Computed values

| compound | case | theory | remark | result |
|---|---|---|---|---|
| SiC (polytype 3C, space group F-43m, dopant As, C-site dopant occupancy 6.25%, concentration 3.0×10²¹ cm⁻³) | neutral dopants in a periodic supercell, undoped r2SCAN lattice parameters, without SOC | LAK on r²SCAN geometries | the same calculation in HSE06 missed its lab check | rigid-band conductivity effective mass of the pure host at the same free-electron density 0.419 m_e; rigid-band unscreened plasma energy of the pristine host at equal electron density 3.15 eV |
| Hf(OiPr)4 adsorbed on β-Si3N4(0001) with 6.0 F and 6.0 NH per nm² | molecular adsorption, coverage 0.67 nm⁻² | r²SCAN+rVV10 | - | deformation energy of the substrate 0.07 eV; adsorbate deformation energy 0.21 eV; interaction energy of adsorbate and substrate frozen in their adsorbed geometries -1.48 eV; ΔEc,nl on adsorption (nonlocal dispersion term) -0.79 eV |
| gaseous SiH2Br⁺ | singlet, cation of: bromosilyl radical | ωB97X-D3(BJ) | - | ZPE correction 0.465 eV |
| intermediate minimum on the reaction profile for Si–N scission by HF2⁻ in the water-solvated SiCN model cluster Si(NH2)3-N(CH3)2 | 3 further explicit waters, etchant at 1 mol/L, associative path; at this point: adduct | ωB97M-V/SMD//B3LYP-D4 | - | Wiberg bond index of the Si–N bond to the leaving group 0.38; IAO atomic charge at the Si centre 1.75 e; IAO atomic charge on the departing N atom -0.49 e; Wiberg bond index (WBI) for the new Si-F bond 0.47 |